LAK on r2SCAN geometries run on amorphous InGaZnO4 quenched at 270 K/ps, In atom (bonded to 5 O; 3.78 Å from the defect) at an O vacancy holding two H (charge +2; as one H on metal and a hydroxyl; the missing O was bonded to 1 In, 1 Ga and 2 Zn; nearest metals Ga at 1.8 Å, Zn at 2.1 Å, In at 2.3 Å, Zn at 2.5 Å and Zn at 3.3 Å) (remark: such values missed their lab check, which had only other elements; a learned potential made the glass) finished: ¹¹⁵In quadrupole coupling C_Q (eQV_zz/h) = -189 MHz